First-principles data

At the r²SCAN level, the (1 1 5) surface of Ti3Ta2Re4Pd intermetallic (#123) shows a WF of 4.63 eV.
At the r²SCAN level, the (1 1 1) surface of TaNb intermetallic (#65) shows a WF of 4.70 eV.
At the r²SCAN+rVV10 level, the (2 0 1) surface of AuO2 (gold oxide) (#62) shows a WF of 6.04 eV.
According to r²SCAN, Ba4Sr2Hf4Nb4O19(0 0 1) (#139) has a WF of 1.14 eV.
At the GGA-PBEsol level, the (1 1 1) surface of LuPa3N4 (lutetium protactinium nitride) (#129) shows a WF of 2.38 eV.
According to r²SCAN, the (3 1 0) surface of Th5Pt2In4 intermetallic (#55) has a WF of 3.51 eV.
At the r²SCAN level, the (21-30) surface of ScNi4Si (P63/mmc) (no spin) shows a WF of 4.04 eV.
According to r²SCAN, the (1 0 1) surface of NiRuSi2 (nickel ruthenium silicide) (#4) (no spin) has a WF of 5.05 eV.